Calculated properties

transition-state theory on rev-vdW-DF2//r²SCAN+rVV10 gives the reaction OctPO3H2 → C8H18O3P* + H* (by O-H scission; OctPO3H2 = octylphosphonic acid) on amorphous Al2O3 with 7.2 OH per nm² (2.22 nm² cell, gas at 10 Pa) (remark: this method missed its lab check on sticking probabilities; one patch of a glass that a learned potential made; other bonds change too; the slab has a lower form) a log10 of the reverse rate constant in s⁻¹ (250 °C) of 8.2. transition-state theory on optB88-vdW//r²SCAN+rVV10 gives the reaction C3H8Cl2NSi* + H* → C3H9Cl2NSi at a full inhibitor layer of trichloro(propyl)silane (bound by Si(nPr)Cl3 + H* → SiC3H7Cl2* + HCl; 2.6 per nm²) on amorphous Si3N4 with 4.3 NH2 and 4.3 NH per nm² (1.16 nm² cell) (remark: r2SCAN+rVV10 missed its lab check on layers' densities and losses; its edge-sharing tetrahedra may be unusually reactive; one patch of a glass that a learned potential made; other bonds change too; the slab has a lower form) a log10 of the reverse rate constant in s⁻¹ (250 °C) of 6.1, a Arrhenius activation energy of desorption of the gaseous product (250 °C) of 1.07 eV and a log10 of the rate constant of desorption of the gaseous product in s⁻¹ (250 °C) of 7.9.